DFT (r2SCAN) predicts that monoclinic Ba₂Yb(BO₃)₂ [C2/m, no. 12] has a B0 of 88 GPa. DFT (r2SCAN) predicts that hexagonal LuRhAs (lutetium rhodium arsenide) [P6̄2m, no. 189] has a B0 of 144 GPa. DFT (r2SCAN) predicts that hexagonal intermetallic YMgTl [P6̄2m, no. 189] has a B0 of 60 GPa. DFT (r2SCAN) gives cubic intermetallic CrFeBe₄ [F4̄3m, no. 216] (no spin) a B0 of 194 GPa. DFT (r2SCAN) gives orthorhombic intermetallic HfNi₃Au₂ [Cmc2₁, no. 36] a B0 of 195 GPa. r2SCAN+rVV10 predicts that monoclinic LiBO₂ [P2/c, no. 13] has a B0 of 56 GPa. r2SCAN+rVV10 predicts that Ba5PbP2 [C2/c] (no spin) has a B0 of 29 GPa. DFT (r2SCAN) gives Ti2SnB2 [P-6m2] a B0 of 166 GPa. r2SCAN+rVV10 gives rhombohedral RbLaO₂ (rubidium lanthanum oxide) [R3̄m, no. 166] a B0 of 74 GPa. DFT-PBE predicts that tetragonal ZrMnSiH [P4/nmm, no. 129] has a B0 of 154 GPa. r2SCAN+U gives rhombohedral CoMnO₃ (cobalt manganese oxide) [R3̄, no. 148] a B0 of 194 GPa. DFT (r2SCAN) gives hexagonal intermetallic LiRh [P6̄m2, no. 187] a B0 of 118 GPa. r2SCAN+rVV10 gives Cs2KCuF6 [Fm-3m] a B0 of 45 GPa. DFT-PBE predicts that trigonal intermetallic Ti₂TaRu₂Rh [P3̄m1, no. 164] (no spin) has a B0 of 216 GPa. r2SCAN+rVV10 gives α-LaB₃O₆ a B0 of 135 GPa. DFT (r2SCAN) gives tetragonal Li₄Cd₆Se₅S₃ [P4̄m2, no. 115] a B0 of 48 GPa. DFT-PBE gives tetragonal intermetallic Ti₄Re [I4/m, no. 87] a B0 of 134 GPa. DFT (r2SCAN) gives cubic Sc₆ZnAlO₂ (scandium zinc aluminum oxide) [Fm3̄m, no. 225] a B0 of 110 GPa. r2SCAN+rVV10 predicts that rhombohedral NiC₆I₂ [R3̄m, no. 166] has a B0 of 70 GPa. DFT (r2SCAN) predicts that monoclinic KRu(PO₄)₂ [C2/m, no. 12] has a B0 of 41 GPa. DFT (r2SCAN) predicts that RbNbS2 [P63/mmc] has a B0 of 76 GPa. DFT-PBE gives rhombohedral HoHfTa₃C₅ (holmium hafnium tantalum carbide) [R3m, no. 160] a B0 of 260 GPa. DFT (r2SCAN) predicts that tetragonal Be₃P₂ (beryllium phosphide) [I4̄2d, no. 122] has a B0 of 93 GPa. DFT (r2SCAN) gives rhombohedral YScSe₂ (yttrium scandium selenide) [R3̄m, no. 166] (no spin) a B0 of 86 GPa. r2SCAN+rVV10 predicts that Cs2ReCl6 [Fm-3m] has a B0 of 16 GPa. DFT-PBE predicts that tetragonal DyCu₂Ge₂ (dysprosium copper germanide) [I4/mmm, no. 139] has a B0 of 102 GPa. DFT (r2SCAN) predicts that trigonal intermetallic Y₂AuZn₂Sn [P3m1, no. 156] has a B0 of 80 GPa. DFT-PBE predicts that trigonal Li₅Cu₂C₁₂ (lithium copper carbide) [P3̄m1, no. 164] has a B0 of 95 GPa. DFT (r2SCAN) predicts that hexagonal LaIr₃PbB (lanthanum iridium lead boride) [P6/mmm, no. 191] has a B0 of 181 GPa. r2SCAN+rVV10 gives TlSe-type TlInS₂ a B0 of 35 GPa. DFT (r2SCAN) predicts that tetragonal ZrNb₂B₂ (zirconium niobium boride) [P4/mbm, no. 127] has a B0 of 203 GPa. DFT (r2SCAN) gives orthorhombic ZrNiAs (zirconium nickel arsenide) [Pnma, no. 62] a B0 of 171 GPa.